We ran r2SCAN on Rh<sub>7</sub>Ir<sub>3</sub> (space group C2/m) and found that its second-order elastic constant C<sub>11</sub> is 569 GPa, its second-order elastic constant C<sub>12</sub> is 217 GPa, its second-order elastic constant C<sub>13</sub> is 150 GPa, its second-order elastic constant C<sub>22</sub> is 504 GPa, its second-order elastic constant C<sub>23</sub> is 217 GPa and its second-order elastic constant C<sub>33</sub> is 570 GPa.

When Ca<sub>3</sub>C<sub>3</sub>Cl<sub>2</sub> (space group Cmcm) is calculated with r2SCAN, the second-order elastic constant C<sub>11</sub> is 117 GPa, the second-order elastic constant C<sub>12</sub> is 33.7 GPa, the second-order elastic constant C<sub>13</sub> is 26.0 GPa, the second-order elastic constant C<sub>22</sub> is 104 GPa, the second-order elastic constant C<sub>23</sub> is 33.4 GPa and the second-order elastic constant C<sub>33</sub> is 160 GPa.